According to DFT-HSE06, NaRa2IO6 (space group Fm-3m) has a heat of formation of -1.75 eV/atom.